4H-carborundum in P63mc, No. 186, Fe_C, 4H, C k site, charge state +2, 2 unpaired electrons, off-site Fe, free-carrier scattering neglected, directionally averaged; HSE06 (partly with r²SCAN force constants) + T-matrix and Boltzmann transport (remark: the same calculation in r2SCAN missed its lab check on dopants that give free carriers; the defect's scattering is probably a little low; leaves out scattering by the defect's spin or reorientation; may not be converged in the phonon mesh; from a small supercell, whose images affect the defect strongly); lattice thermal conductivity at 300 K (1e17 defects/cm³) 468 W/(m K); lattice thermal conductivity at 300 K (1e18 defects/cm³) 440 W/(m K); lattice thermal conductivity at 300 K (1e19 defects/cm³) 325 W/(m K); lattice thermal conductivity at 300 K (1e20 defects/cm³) 164 W/(m K)
2H-aluminium nitride, Ti_Al, neutral defect, S = 1/2, concentration 1 × 10²⁰ cm⁻³, directionally averaged; PBEsol (partly with r²SCAN force constants) + T-matrix and Boltzmann transport (remark: the same calculation in r2SCAN missed its lab check; leaves out scattering by the defect's spin or reorientation; the force constants are rough; sensitive to a small gap between the defect's levels); lattice thermal conductivity at 300 K (with only the defect's mass change) 236 W/(m K); lattice thermal conductivity at 300 K (with only the defect's force-constant change) 167 W/(m K)